LaHfNbO₆ (space group P3̄1c), -0.5% biaxial strain parallel to (0001) / r2SCAN-L / cell volume per atom: 14 Å3/atom
In₂MnZnF₆ (space group Fm3̄m), +2% biaxial strain parallel to (110) / r2SCAN+rVV10 / cell volume per atom: 15 Å3/atom
Ta₂ZrSi₃C₆ (space group P3m1) / HSE12s / cell volume per atom: 12 Å3/atom
SrCaO₂ (space group P4/nmm), superlattice, 2/2 stacking / rigid-ion Morse (force field) / cell volume per atom: 15 Å3/atom